First-principles data

HSE06 on r2SCAN geometries predicts that an O atom (bonded to 3 In and 1 Zn; 3.91 Å from the defect) at an O vacancy holding two H (charge 0; as two H on metals; the missing O was bonded to 2 Ga and 1 Zn; nearest metals Zn at 1.8 Å, Ga at 2.0 Å, Ga at 2.2 Å, In at 3.6 Å and Zn at 3.7 Å) in a-InGaZnO4 obtained at a quenching rate of 270 K ps⁻¹ (remark: such values missed their lab check; a learned potential made the glass; includes a lasting rearrangement of the glass) has a nuclear quadrupole coupling constant C_Q of ¹⁷O of -2.29 MHz.